Simulation summary

We ran r²SCAN+rVV10 on a P adatom on Cu(100) and found that its distance to the nearest Cu atom (at its lowest site) is 2.23 Å, its height above the clean surface's outermost atom (at its lowest site) is 1.31 Å, its Bader charge (at its lowest site) is -0.43 e and its magnitude of its Hirshfeld spin moment (at its lowest site) is 0.00 μB.